DFT results

crystal; space group; system; theory; remark; result
TaTiVHfS8; P2/m; -; rev-vdW-DF2; -; "electronic density of states near the Fermi level (within about 0.4 eV) 0.401 states/eV per atom; spin polarization near the Fermi level 32.32 %; largest local magnetic moment (spin contribution) 1.260 Bohr magnetons"
Zn4CoIr7; C2; -; DFT-HSE06; -; "electronic density of states near the Fermi level (within about 0.4 eV) 0.477 states/eV per atom; spin polarization near the Fermi level 11.39 %; largest local magnetic moment (spin contribution) 2.283 Bohr magnetons"
ordered SnS1.2Te0.8; P3m1; -1.6% biaxial strain in the (0001) plane; TM; -; electronic density of states near the Fermi level (within about 0.4 eV) 0.311 states/eV per atom
Ti4Ag3AuCd8; I4/mmm; on the lattice of Ti4Ag3AuZn8; DFT-PBEsol; -; electronic density of states near the Fermi level (within about 0.4 eV) 0.952 states/eV per atom
Ca2SiTe4; Cmmm; -; DFT (LDA); -; electronic density of states near the Fermi level (within about 0.4 eV) 0.332 states/eV per atom
W6Mo3Cr3C7N5; P1; +1% biaxial strain in the (001) plane, other dimensions held; DFT-PBEsol; -; "electronic density of states near the Fermi level (within about 0.4 eV) 0.339 states/eV per atom; elastic strain energy 5.140 meV/atom; mean in-plane stress (negative in compression) 8.347 GPa"
NbSi; P63/mmc; -; WC; -; electronic density of states near the Fermi level (within about 0.4 eV) 0.607 states/eV per atom
NbSn2; Fddd; -; DFT-r2SCAN; -; electronic density of states near the Fermi level (within about 0.4 eV) 0.494 states/eV per atom
Ge5Si8C; R3m; -2% biaxial strain in the (0001) plane; vdW-DF; -; "electronic density of states near the Fermi level (within about 0.4 eV) 0.061 states/eV per atom; elastic strain energy 9.488 meV/atom; mean in-plane stress (negative in compression) -3.736 GPa"
CrBi4Te7; C2/m; -1.6% biaxial strain in the (010) plane; DFT-r2SCAN; -; "electronic density of states near the Fermi level (within about 0.4 eV) 0.172 states/eV per atom; spin polarization near the Fermi level 81.16 %; largest local magnetic moment (spin contribution) 3.810 Bohr magnetons; elastic strain energy 2.867 meV/atom; mean in-plane stress (negative in compression) -0.860 GPa"
Ru3Pd3Al5Ge; Cmm2; -; DFT-r2SCAN; -; electronic density of states near the Fermi level (within about 0.4 eV) 0.222 states/eV per atom
MoSn3S2Se6; P3m1; -; vdW-DF-cx; doubtful: the average over energy may be far from the value at the Fermi level itself, and can even change the other way; electronic density of states near the Fermi level (within about 0.4 eV) 0.322 states/eV per atom